{"formula": "Sc2In4O9", "sg": "#165", "case": "at 600 K", "xc": "DFT-r2SCAN", "100 × F_cubic/F_harmonic at classical thermal displacements": 23, "percentage share of four-phonon interactions in the scattering of heat-conducting phonons": 9, "tunnelling contribution as a percentage of thermal conductivity": 14}
{"formula": "beta-Li3PO4", "case": "at 300 K", "xc": "DFT-r2SCAN", "100 × F_cubic/F_harmonic at classical thermal displacements": 15, "percentage share of four-phonon interactions in the scattering of heat-conducting phonons": 6, "tunnelling contribution as a percentage of thermal conductivity": 2}
{"formula": "Bi2Te3", "sg": "#160", "case": "at 600 K", "xc": "r2SCAN+rVV10", "100 × F_cubic/F_harmonic at classical thermal displacements": 29, "percentage share of four-phonon interactions in the scattering of heat-conducting phonons": 14, "tunnelling contribution as a percentage of thermal conductivity": 10}
{"formula": "ilmenite-type CdSnO3", "case": "at 300 K", "xc": "DFT-r2SCAN", "100 × F_cubic/F_harmonic at classical thermal displacements": 15, "percentage share of four-phonon interactions in the scattering of heat-conducting phonons": 8, "tunnelling contribution as a percentage of thermal conductivity": 3}
{"formula": "TbMoB4", "sg": "#55", "case": "at 600 K", "xc": "DFT-r2SCAN", "100 × F_cubic/F_harmonic at classical thermal displacements": 16, "percentage share of four-phonon interactions in the scattering of heat-conducting phonons": 3, "tunnelling contribution as a percentage of thermal conductivity": 3}
{"formula": "YScSi2O7", "sg": "#5", "case": "at 600 K", "xc": "DFT-r2SCAN", "100 × F_cubic/F_harmonic at classical thermal displacements": 18, "percentage share of four-phonon interactions in the scattering of heat-conducting phonons": 14, "tunnelling contribution as a percentage of thermal conductivity": 16}
{"formula": "double perovskite Lu2NiMnO6", "case": "at 600 K", "xc": "r2SCAN+U", "100 × F_cubic/F_harmonic at classical thermal displacements": 20, "percentage share of four-phonon interactions in the scattering of heat-conducting phonons": 15, "tunnelling contribution as a percentage of thermal conductivity": 17}
{"formula": "Nd4Cu2O7", "sg": "C2/m", "case": "at 300 K", "xc": "DFT-r2SCAN", "100 × F_cubic/F_harmonic at classical thermal displacements": 18, "percentage share of four-phonon interactions in the scattering of heat-conducting phonons": 18, "tunnelling contribution as a percentage of thermal conductivity": 15}
{"formula": "Sr3Si2P4", "sg": "#15", "case": "at 600 K", "xc": "r2SCAN+rVV10", "100 × F_cubic/F_harmonic at classical thermal displacements": 26, "percentage share of four-phonon interactions in the scattering of heat-conducting phonons": 13, "tunnelling contribution as a percentage of thermal conductivity": 12}
{"formula": "PtGeSeS2", "sg": "#12", "case": "at 300 K", "xc": "r2SCAN+rVV10", "100 × F_cubic/F_harmonic at classical thermal displacements": 16, "percentage share of four-phonon interactions in the scattering of heat-conducting phonons": 10, "tunnelling contribution as a percentage of thermal conductivity": 0.00}
{"formula": "Cd2ZnSe2S", "sg": "Cmc21", "case": "at 300 K", "xc": "r2SCAN+rVV10", "100 × F_cubic/F_harmonic at classical thermal displacements": 23, "percentage share of four-phonon interactions in the scattering of heat-conducting phonons": 24, "tunnelling contribution as a percentage of thermal conductivity": 2}
{"formula": "Ag2MnSnSe4", "sg": "#31", "case": "at 300 K", "xc": "r2SCAN+rVV10", "100 × F_cubic/F_harmonic at classical thermal displacements": 24, "percentage share of four-phonon interactions in the scattering of heat-conducting phonons": 33, "tunnelling contribution as a percentage of thermal conductivity": 27}
{"formula": "KLa2NbO6", "sg": "#12", "case": "at 300 K", "xc": "DFT-r2SCAN", "100 × F_cubic/F_harmonic at classical thermal displacements": 15, "percentage share of four-phonon interactions in the scattering of heat-conducting phonons": 4, "tunnelling contribution as a percentage of thermal conductivity": 11}
{"formula": "ordered In0.5Al0.5N", "sg": "#26", "case": "at 600 K", "xc": "DFT-r2SCAN", "100 × F_cubic/F_harmonic at classical thermal displacements": 20, "percentage share of four-phonon interactions in the scattering of heat-conducting phonons": 8, "tunnelling contribution as a percentage of thermal conductivity": 0.00}
{"formula": "Bi2W2O9", "sg": "#60", "case": "at 300 K", "xc": "DFT-r2SCAN", "100 × F_cubic/F_harmonic at classical thermal displacements": 13, "percentage share of four-phonon interactions in the scattering of heat-conducting phonons": 14, "tunnelling contribution as a percentage of thermal conductivity": 31}
{"formula": "BiGaTe", "sg": "#6", "case": "at 600 K", "xc": "r2SCAN+rVV10", "100 × F_cubic/F_harmonic at classical thermal displacements": 25, "percentage share of four-phonon interactions in the scattering of heat-conducting phonons": 19, "tunnelling contribution as a percentage of thermal conductivity": 3}
{"formula": "Cd4Be3Si3O12Te", "sg": "#218", "case": "at 600 K", "xc": "DFT-r2SCAN", "100 × F_cubic/F_harmonic at classical thermal displacements": 21, "percentage share of four-phonon interactions in the scattering of heat-conducting phonons": 16, "tunnelling contribution as a percentage of thermal conductivity": 25}
{"formula": "TiGe2O6", "sg": "#15", "case": "at 600 K", "xc": "DFT-r2SCAN", "100 × F_cubic/F_harmonic at classical thermal displacements": 20, "percentage share of four-phonon interactions in the scattering of heat-conducting phonons": 42, "tunnelling contribution as a percentage of thermal conductivity": 40}
{"formula": "Y4TiSi2O9F6", "sg": "#63", "case": "at 300 K", "xc": "DFT-r2SCAN", "100 × F_cubic/F_harmonic at classical thermal displacements": 14, "percentage share of four-phonon interactions in the scattering of heat-conducting phonons": 6, "tunnelling contribution as a percentage of thermal conductivity": 14}
{"formula": "KMgSb", "sg": "#129", "case": "at 300 K", "xc": "r2SCAN+rVV10", "100 × F_cubic/F_harmonic at classical thermal displacements": 20, "percentage share of four-phonon interactions in the scattering of heat-conducting phonons": 10, "tunnelling contribution as a percentage of thermal conductivity": 2}
{"formula": "LaAlTe2", "sg": "Pm", "case": "at 600 K", "xc": "r2SCAN+rVV10", "100 × F_cubic/F_harmonic at classical thermal displacements": 26, "percentage share of four-phonon interactions in the scattering of heat-conducting phonons": 13, "tunnelling contribution as a percentage of thermal conductivity": 3}
{"formula": "wolframite-type GaNbO4", "case": "at 600 K", "xc": "DFT-r2SCAN", "100 × F_cubic/F_harmonic at classical thermal displacements": 19, "percentage share of four-phonon interactions in the scattering of heat-conducting phonons": 9, "tunnelling contribution as a percentage of thermal conductivity": 23}
{"formula": "BiScO3", "sg": "#161", "case": "at 300 K", "xc": "DFT-r2SCAN", "100 × F_cubic/F_harmonic at classical thermal displacements": 16, "percentage share of four-phonon interactions in the scattering of heat-conducting phonons": 21, "tunnelling contribution as a percentage of thermal conductivity": 15}
{"formula": "SrCaSeS", "sg": "R3m", "case": "at 600 K", "xc": "r2SCAN+rVV10", "100 × F_cubic/F_harmonic at classical thermal displacements": 25, "percentage share of four-phonon interactions in the scattering of heat-conducting phonons": 14, "tunnelling contribution as a percentage of thermal conductivity": 3}